Calculated properties

DFT (r2SCAN) gives LaGaTeO6 [P-31c, No. 163] a calculated smallest same-k valence-to-conduction gap with SOC of 4.22 eV.